DFT results

When a neutral vacancy on the lanthanum sublattice in rhombohedral lanthanum cobalt oxide (supercell size: 40 atoms, reference: pure elements) is calculated with r2SCAN+rVV10 (remark: doubtful: it includes the strain energy of another functional's geometry), the formation energy is 11.2 eV.
We ran PBEsol on a neutral vacancy on the gold sublattice (site 2 of 2) in Ba$_{6}$PtAu$_{2}$P (space group R3) (supercell of 40 atoms) and found that its density of states within about 0.4 eV of the Fermi level is 0.782 states/eV per atom.
When the (11-20) facet of Sr$_{2}$NiCu (space group R3m) (film thickness 4.2 Å) is calculated with PBEsol, the work function is 3.0 eV.
When a neutral vacancy on the sulfur sublattice (site 2 of 8) in ordered HfS$_{1.6}$Se$_{0.4}$ (space group P3m1) (supercell size: 45 atoms, reference: pure elements) is calculated with MACE-MPA-0+D3(BJ) (machine-learned potential), the formation energy is 3.6 eV.